Simulation summary

trigonal SrZn2Bi2 (P-3m1) by r²SCAN+rVV10 → CIELAB lightness 74, redness (a*) 0.00, CIE 1976 b* coordinate -6, C* value in CIELAB color space 6
Y3BiRu4O14 (R-3m) by r²SCAN shifted to the HSE06 gap → real part of the refractive index at 589 nm with the electric field perpendicular to c 2.70, n_c(589 nm) 2.66
orthorhombic KBaPS4 (Pnma) by r²SCAN+rVV10 → electron mass parallel to the b-axis 0.59 m_0, m_e* along c 0.82 m_0, m_e*[100] 1.2 m_0
hexagonal GaAmO3 (P63/mmc) by r²SCAN shifted to the HSE06 gap → real part of the refractive index at 589 nm with the electric field perpendicular to c 2.34, n_c(589 nm) 2.13
orthorhombic LaMoO4 (Cmcm) by r²SCAN+U → formation enthalpy -2.8 eV per atom
trigonal Rb3CuHg2Cl8 (P-3m1) by r²SCAN+rVV10 → energy above the ground-state hull 72 meV atom⁻¹, cohesive energy per atom 2.74 eV per atom, ρ 4.10 g/cm³, formation energy per atom including spin-orbit coupling -1.406 eV per atom
NiCu3 (Pmmm) by r2SCAN → volume-specific absorption cross-section σ_abs/V of a small sphere in H₂O (400–700 nm) 19 μm²/μm³, volume-specific absorption cross-section σ_abs/V of a small sphere in H₂O (700–1350 nm) 4.3 μm²/μm³
orthorhombic Rb2Pt3USe6 (Fmmm) by r²SCAN+rVV10 → μ_U 1.91 Bohr magnetons
tetragonal HfAg3Zn12 (P4/mmm) by r2SCAN → formation enthalpy -0.1 eV per atom
monoclinic AgBiBr4 (P2/m) by r²SCAN+rVV10 → average volume of silver atoms by Bader partitioning 20.4 Å³, average volume of bismuth atoms by Bader partitioning 21.8 Å³, average volume of bromine atoms by Bader partitioning 35.7 Å³
TmInSnBr6 (P312) by r²SCAN+rVV10 → minimum Tm–Br interatomic distance 2.76 angstrom, minimum Sn–Br interatomic distance 2.96 angstrom, minimum In–Br interatomic distance 3.24 angstrom
monoclinic C14H9BrN2 (P21) by r²SCAN+rVV10 → cell volume per atom 10 A^3/atom
LiSr3MoO6 (C2/c) by r²SCAN+U shifted to the HSE06 gap → long-wavelength refractive index 2.08, high-frequency dielectric constant 4.34, RI at 589 nm 1.94, optical anisotropy Δn in the long-wavelength limit 0.066, birefringence at a wavelength of 589 nm 0.314, direct absorption edge (α = 1 μm⁻¹) 1.78 eV
W3MoTe6Se2 (P-6m2) by r²SCAN+rVV10 → ΔE(VB1–VB2) 0.04 eV
Y2ZrIr4Ge3 (P-4m2) by r2SCAN → CIELAB lightness 72, redness (a*) 1, CIE 1976 b* coordinate -6, C* value in CIELAB color space 6
monoclinic NOBr (P21/c) by HSE06 → calculated smallest direct gap 2.42 eV, calculated SOC-corrected band gap 2.30 eV
AuAlTe2 (Ibam) by r²SCAN+rVV10 → hole effective mass along [001] 0.20 m_0, b-axis hole effective mass 0.44 m_0, m_h* along a 1.7 m_0
orthorhombic NaBaGaS3 (Pnma) by r2SCAN → average volume of sodium atoms by Bader partitioning 9.9 Å³, average volume of barium atoms by Bader partitioning 27.1 Å³, average volume of gallium atoms by Bader partitioning 12.6 Å³, average volume of sulfur atoms by Bader partitioning 33.9 Å³
rhombohedral K7CaY2B15O30 (R32) by r2SCAN → effective mass of electrons in the (001) plane 0.66 m_0, m_e* along c 0.64 m_0
tetragonal Cs4Np3O10 (I4/mmm) by r²SCAN+U → minimum Np–O interatomic distance 1.89 angstrom, minimum Cs–O interatomic distance 3.12 angstrom
rutile-type FeF2 by r²SCAN+U → minimum Fe–F interatomic distance 2.00 angstrom
AgZn (Cmcm) by r2SCAN → maximum ρλ over the transport axes 10.4 ×10⁻¹⁶ Ω m²
tetragonal NiPd2Al3 (P4/mmm) by r2SCAN → Ni 3d partial density of states at the Fermi level per eV per Ni atom 0.43, Pd 4d partial density of states at the Fermi level per eV per Pd atom 0.20, Al 3p partial density of states at the Fermi level per eV per Al atom 0.27
orthorhombic Rb2LiAlP2 (Ibam) by r²SCAN+rVV10 → hole effective mass along [001] 1.2 m_0, m_h* along a 1.4 m_0